Computed values

Ti2CN (space group I4_1/amd), substitutional K on the Ti site, ordered alloy / r2SCAN / Bader charge of K 0.57 e / magnetic moment of K 0 μB / relaxation volume 11.1 Å³ / shortest K-N distance 2.29 Å / shortest K-C distance 2.32 Å